{"compound": "AlInS₃ monolayer, α-In₂Se₃ structure, sulfur-aluminum-sulfur-indium-sulfur from the bottom", "system": "reaction coordinate s = path length over all atoms, coherent switching at fixed lattice starting with the fourfold metal below and sixfold above, polar form: fourfold metal below", "method": "r2SCAN+rVV10", "remark": "not checked against measurements", "z_X,mid − (z_M1 + z_M2)/2 at s = 2.57 Å [Å]": -0.17, "z_X,mid − (z_M1 + z_M2)/2 at s = 2.95 Å [Å]": -0.28, "z_X,mid − (z_M1 + z_M2)/2 at s = 3.33 Å [Å]": -0.36, "z_X,mid − (z_M1 + z_M2)/2 at s = 3.59 Å [Å]": -0.40, "z_X,mid − (z_M1 + z_M2)/2 at s = 3.91 Å [Å]": -0.44, "z_X,mid − (z_M1 + z_M2)/2 at s = 4.18 Å [Å]": -0.46}